First-principles data

According to r²SCAN+rVV10, the reaction O-H* + SiMe2Cl2 → O-SiMe2Cl* + HCl (first ligand exchange) on amorphous SiO2 with a surface OH density of 4.1 nm⁻² (calculated in a cell of 1.45 square nanometers) (remark: one patch of a glass that a learned potential made) has a length of the new Si-O bond in the product of 1.67 Å and a length of the new H-O bond in the product of 0.97 Å.